First-principles data

PbZr3N (011) in Cmcm; r²SCAN; work function 3.54 eV
ErNiSn<sub>4</sub> in Cmmm, (041) facet, no spin; r²SCAN; work function 4.07 eV
Sc<sub>2</sub>Ti<sub>2</sub>N<sub>3</sub> in C2/m, (11-2) facet; r²SCAN; work function 2.85 eV
TaNb4C4 in C2/m, (201) surface; r²SCAN+rVV10; work function 3.57 eV
HfZnAl<sub>2</sub> in Cmcm, (021) facet; r²SCAN; work function 4.20 eV
Sc6CN2 in C2/m, (20-1) surface; r²SCAN; work function 4.41 eV
Li<sub>4</sub>MgHg<sub>3</sub> in Immm, (101) facet; r²SCAN; work function 3.14 eV
Heusler Ni<sub>2</sub>MnSb, (111) facet; GGA-PBEsol; work function 4.81 eV
WSi in P213, (210) surface; r²SCAN; work function 4.64 eV
Ti<sub>5</sub>Sn<sub>2</sub> in C2/m, (001) facet; r²SCAN; work function 3.02 eV
LaIrGe<sub>2</sub> in Cmcm, (100) facet; r²SCAN; work function 3.85 eV
La<sub>2</sub>SbS<sub>5</sub> in Pbam, (101) facet; r²SCAN; work function 5.15 eV
FeCo<sub>2</sub>B in Pnma, (210) facet; r²SCAN; work function 4.36 eV
Mn<sub>2</sub>CoAl<sub>2</sub>B<sub>2</sub> in Cmmm, (150) facet; r²SCAN; work function 5.09 eV
ZrTiInN in P-3m1, (10-10) facet; r²SCAN; work function 3.79 eV
Mg<sub>2</sub>MnPd<sub>6</sub> in Pnma, (010) facet; r²SCAN; work function 4.27 eV